r²SCAN+rVV10 gives the etch step (*N)Si(OH)3 + H2O(g) → *NH + Si(OH)4(g) (H2O breaking the last Si-N back bond, with a neighbouring group of the surface as the proton's relay; once the site has reacted with 2 H2O) on β-Si3N4(0001) with 6.0 × 10¹⁴ OH/cm² and 6.0 × 10¹⁴ NH/cm² (in-plane cell area of 1.50 nm²) (remark: the reference surface relaxed to a lower form; the surface is metastable, as it has a lower form) a ZPE correction to the activation energy from the adsorbed state of -0.04 eV, a transition-state ZPVE relative to that of the separated reactants of 0.07 eV, a ΔZPE for reactant adsorption of 0.11 eV and a ZPE correction to the reaction energy (separated reactants → separated products) of 0.02 eV. r²SCAN+rVV10 predicts that the reaction O-H* + BH3 → O-BH2* + H2 (first ligand exchange) on OH-terminated α-cristobalite SiO2(101) with 4.9 OH nm⁻² as single silanols (simulation cell of area 1.63 nm²) has a zero-point energy correction to the activation barrier from the adsorbed state of -0.07 eV, a vibrational zero-point contribution to the saddle-point energy relative to the reactants at infinite separation of 0.09 eV, a zero-point correction to the adsorption energy of the unreacted molecule of 0.16 eV and a ZPE correction to the reaction energy from separated reactants to separated products of -0.12 eV. r²SCAN+rVV10 gives the reaction NH2N(CH3)2(g) → NH2* + N(CH3)2* (dissociative adsorption; NH2 goes to the Al rest atom and N(CH3)2 to the Al adatom) at an adatom and the nearest rest atom (bare Al and bare Al) on clean AlN(0001)-(2×2) surface with Al adatoms (simulation cell of area 1.00 nm²) a zero-point energy correction to the activation barrier from the adsorbed state of -0.08 eV, a vibrational zero-point contribution to the saddle-point energy relative to the reactants at infinite separation of -0.03 eV, a zero-point correction to the adsorption energy of the unreacted molecule of 0.05 eV and a ZPE correction to ΔEr, separated reactants → product of -0.02 eV. r²SCAN+rVV10 predicts that the reaction GeCl2(g) + H* → GeHCl2* (insertion in a surface bond) at a surface Si atom on Si(111) surface covered with adsorbed hydrogen (surface supercell of 1.15 nm²) has a zero-point energy correction to the activation energy from the adsorbed state of -0.02 eV, a change in the transition-state energy on including ZPE, versus separated reactants of -0.02 eV, a zero-point correction to E_ads before reaction of 0.00 eV and a change in the product's energy relative to the separated reactants on including ZPE of 0.04 eV. r²SCAN+rVV10 gives the reaction AlCl3(g) → AlCl2* + Cl* (dissociative adsorption) at two bonded surface atoms (bare Ge and bare Ge) on otherwise H-terminated Ge(110) (surface supercell of 1.36 nm²) a zero-point energy correction to the activation energy from the adsorbed state of -0.01 eV, a change in the transition-state energy on including ZPE, versus separated reactants of 0.03 eV, a zero-point correction to E_ads before reaction of 0.04 eV and a change in the product's energy relative to the separated reactants on including ZPE of 0.03 eV. r²SCAN+rVV10 gives the ligand transfer F* + WCl6 → Cl* + WFCl5, which hands Cl to a top Li atom (originally bonded to 5 F) on (100) facet of LiF (cell area 1.18 nm²) a zero-point correction to the activation barrier from the adsorbed state of 0.01 eV, a difference in zero-point vibrational energy between the transition state and the separated reactants of 0.01 eV, a ΔZPE of adsorption before reaction of 0 eV and a ZPE correction to the reaction energy (separated reactants → separated products) of 0.00 eV. r²SCAN+rVV10 gives the reaction O-H* + GeCl4 → O-GeCl3* + HCl (first ligand exchange) on hydroxylated HfO2(-111) of the monoclinic phase, with 2.3 terminal and 2.3 bridging OH groups per nm² (simulation cell of area 1.31 nm²) (remark: other bonds change too; the saddle may be that of another motion) a zero-point correction to the activation barrier (from an intermediate) of -0.11 eV and a vibrational zero-point contribution to the saddle-point energy relative to the reactants at infinite separation of -0.07 eV. r²SCAN+rVV10 gives the reaction O-AlMeCl* + N2O → O-AlCl(OMe)* + N2 (oxidant's insertion; following O-H* + AlMe2Cl → O-AlMeCl* + CH4; the grafted Al is bonded to one O and two OH of the surface) on hydroxylated α-Al2O3(0001), with 15.3 bridging OH per nm² (simulation cell of area 1.37 nm²) a zero-point energy correction to the activation barrier from the adsorbed state of -0.06 eV, a vibrational zero-point contribution to the saddle-point energy relative to the reactants at infinite separation of -0.04 eV, a zero-point correction to the adsorption energy of the unreacted molecule of 0.02 eV and a ZPE correction to the reaction energy from separated reactants to separated products of 0.03 eV.